Q: What does r²SCAN+rVV10 give for layered hexagonal phase of AlN containing gallium at 4.17% and gadolinium at 4.17% of the cation sites, constrained to stay flat (fully relaxed, single Al44Ga2Gd2N48 SQS) (remark: not checked against measurements)?
A: The energy referenced to the wurtzite polymorph is 246.0 meV per formula unit.

Q: What does HSE06 on r²SCAN+rVV10 geometries give for AlN:Fe (16.7 cat%), layered hexagonal structure with the layers fixed flat (fully relaxed, single Al40Fe8N48 SQS) (remark: not checked against measurements; an electronic state is unsure)?
A: The energy referenced to the wurtzite polymorph is 203.5 meV per formula unit.

Task: estimate the r²SCAN+rVV10 result for layered hexagonal phase of AlN containing magnesium at 6.25% and molybdenum at 2.08% of the cation sites, constrained to stay flat (fully relaxed, single Al44Mg3MoN48 SQS) (remark: not checked against measurements).
Answer: energy referenced to the wurtzite polymorph 170.7 meV per formula unit

Q: What does HSE06 on r²SCAN+rVV10 geometries give for rock salt AlN with B on 16.7% of the cation sites and Lu on 16.7% of the cation sites (stress-free, one quasi-random Al32B8Lu8N48 cell) (remark: the same calculation in r2SCAN+rVV10 missed its lab check)?
A: The energy referenced to the wurtzite polymorph is 323.0 meV per formula unit.